First-principles data

Compound	Symmetry	Case	Theory	Remark	Result
SrCuMnTe₃	P2₁/m	-	r2SCAN+rVV10	doubtful: it includes the strain energy of another functional's geometry	formation enthalpy -0.8 eV/atom
MgLaSi2	I41/amd	-	GGA-PBEsol	-	near-Fermi-level density of states (DOS, window half-width ≈ 0.4 eV) 0.279 states/eV per atom
Tb₂Fe₂CSi₂	C2/m	-	r2SCAN meta-GGA	-	near-Fermi-level density of states (DOS, window half-width ≈ 0.2 eV) 0.444 states/eV per atom; spin polarization around the Fermi energy -0.51 %; largest atomic spin magnetic moment 6.004 μ_B
IrCo₂NiGa₄(112̄0) slab	R3̄m	10.3 Å thick film	r2SCAN meta-GGA	-	work function 4.8 eV
Ge₃C	R3̄m	-	r2SCAN meta-GGA	-	volume 17 Å^3/atom
Pt₃PdSe₈	R3̄m	-	TM	doubtful: it includes the strain energy of another functional's geometry	formation enthalpy -0.3 eV/atom
WPd₇	I4/mmm	-	TASK	-	near-Fermi-level density of states (DOS, window half-width ≈ 0.4 eV) 0.701 states/eV per atom
Ni₂AuCu(110) slab	P4mm	3.8 Å thick film	WC	-	near-Fermi-level density of states (DOS, window half-width ≈ 0.2 eV) 1.315 states/eV per atom; spin polarization around the Fermi energy -65.88 %; largest atomic spin magnetic moment 0.560 μ_B
In3GaP4	Pmm2	neutral P interstitial, 32-atom cell, from the pure elements	GGA-PBEsol	-	formation energy E_f 2.6 eV
Co₂₁Ga₂B₆	Fm3̄m	iridium replacing cobalt (next to 2 B), sublattice concentration 1/21	DFT-LDA	-	near-Fermi-level density of states (DOS, window half-width ≈ 0.4 eV) 1.318 states/eV per atom; spin polarization around the Fermi energy -13.08 %; largest atomic spin magnetic moment 0.947 μ_B
PdZrMoSe₆	Cm	neutral interstitial palladium, 27-atom host supercell	HSE06 hybrid DFT	-	near-Fermi-level density of states (DOS, window half-width ≈ 0.4 eV) 0.228 states/eV per atom
BaAg₂SnSeS₂Te	P1	-	HSE06 hybrid DFT	doubtful: it includes the strain energy of another functional's geometry	ΔH_mix relative to BaAg₂SnSe₃Te (P1) and BaAg₂SnS₃Te (P1) 2.210 meV per atom
CaBi	-	(10-10) film, about 13 Å thick	GGA-PBEsol	doubtful	near-Fermi-level density of states (DOS, window half-width ≈ 0.2 eV) 0.338 states/eV per atom
Cr6InSi	Pm-3	-	DFT-LDA	-	near-Fermi-level density of states (DOS, window half-width ≈ 0.4 eV) 0.714 states/eV per atom
FeCoPt	I4mm	(100) surface, 4.0 Å film	GGA-PBEsol	-	work function 4.7 eV
K₂HfH₆	P6̄2m	-	r2SCAN meta-GGA	-	volume 13 Å^3/atom
TaSn₄Se₁₀	P3̄m1	-	HSE06+D3(BJ)	-	near-Fermi-level density of states (DOS, window half-width ≈ 0.4 eV) 0.148 states/eV per atom
Tl₃OAt(112̄0) slab	P6₃/mmc	10.8 Å thick film	r2SCAN meta-GGA	-	IP 4.9 eV
CaPd₂P₂	P2/m	tantalum replacing calcium, sublattice concentration 1/6	r2SCAN+D3(BJ)	-	near-Fermi-level density of states (DOS, window half-width ≈ 0.4 eV) 0.370 states/eV per atom
Au₃In₄	I4̄3d	neutral antisite indium on the gold sublattice, in the gold-rich limit, using a cell of 28 atoms	GGA-PBEsol	-	formation energy E_f 1.1 eV
Ga₂Al₄P₅As	Cm	-	GGA-PBEsol	-	calculated maximum gap around the Fermi energy 1.337 eV; calculated energy separation between the highest filled and lowest empty states 1.337 eV
Y₆AsSb₅(010) slab	C2/m	19.3 Å thick film	GGA-PBEsol	-	near-Fermi-level density of states (DOS, window half-width ≈ 0.2 eV) 0.213 states/eV per atom
Sn₅HgSe₆	C2/m	neutral selenium vacancy (site 1 of 2), 36-atom host supercell	r2SCAN meta-GGA	-	average outward displacement of the defect's nearest neighbors -0.251 Å; largest displacement of a host atom 1.346 Å
In3Al5P6As2	Pm	Hg substituting for In (site 2 of 3), 1 in 6	HSE06 hybrid DFT	doubtful	M_tot per cell 0.000 μ_B; largest atomic spin magnetic moment 0.000 μ_B